Computed values

| formula | space group | case | functional | remark | maximum change in position of a host atom [Å] |
|---|---|---|---|---|---|
| Cd4Hg2S5Te | C222, orthorhombic | point defect F_i^{0}, 24 atoms/cell | DFT-r2SCAN | - | 0.182 |
| In4N3As | P3m1, trigonal | point defect V_In^{0} (site 3 of 4), 32 atoms/cell | DFT-r2SCAN | - | 0.643 |
| NbMnAu2 | P4/mmm, tetragonal | point defect B_i^{0}, 32 atoms/cell | DFT-PBEsol | - | 0.214 |
| Fr2KAgF6 | Fm-3m, cubic | point defect F_i^{0}, 30 atoms/cell | DFT-r2SCAN | - | 0.339 |
| FePd3 | P6_3/mmc, hexagonal | point defect B_i^{0}, 24 atoms/cell | DFT-r2SCAN | - | 0.121 |
| Hg4ZnSe2Te3 | Imm2, orthorhombic | point defect Se_i^{0}, 30 atoms/cell | DFT-PBEsol | - | 1.304 |
| Ti3VC2 | P6_3/mmc, hexagonal | point defect N_i^{0}, 48 atoms/cell | DFT-r2SCAN | doubtful: the cells may differ in a second way, such as a distortion that only some of them made, so their differences needn't come from the stated change | 0.199 |
| InAl3P3As | Pmm2, orthorhombic | point defect As_i^{0}, 32 atoms/cell | DFT-r2SCAN | - | 2.358 |